θ-Al2O3, (100) face, 5.7 Å thick layer
functional: SevenNet-l3i5 (machine-learned potential)
surface energy γ: 0.59 J/m^2
experimental value: Al2O3 (phase not stated): mean surface energy = 0.905 J/m² (face)

ZrCuSiAs [P4/nmm], (100) surface, 7.3 Å film
functional: GGA-PBE
surface energy γ: 1.55 J/m^2

NaMgF3 [Pnma], (100) surface, 11.0 Å film
functional: GGA-PBEsol
surface energy γ: 0.70 J/m^2

cubic Zr-Pt-Sn compound ZrPtSn [F-43m], (110) face, 13.6 Å thick layer
functional: r²SCAN
surface energy γ: 1.91 J/m^2

t-ZrO2, (100) face, 14.3 Å thick layer
functional: revPBE
remark: doubtful: it includes the strain energy of another functional's geometry
surface energy γ: 0.71 J/m^2
experimental value: ZrO2 (tetragonal, P42/nmc): mean surface energy = 0.9 J/m² (powder, nanostructure, surface enthalpy, nanocrystalline, area from XRD crystallite size, oxide melt solution calorimetry)

cubic strontium calcium osmium hydride SrCaOsH6 [F-43m], (110) face, 7.8 Å thick layer
functional: r²SCAN
surface energy γ: 0.83 J/m^2

α-Ti [P63/mmc], (0001) surface, 11.5 Å film
functional: WC
remark: doubtful: it includes the strain energy of another functional's geometry
surface energy γ: 2.14 J/m^2
experimental value: Ti (P63/mmc): mean surface energy = 1.7 J/m²

orthorhombic nickel iridium silicide NiIrSi2 [Pmn2_1], (100) face, 6.9 Å thick layer
functional: DFT-LDA
remark: doubtful: it includes the strain energy of another functional's geometry
surface energy γ: 2.35 J/m^2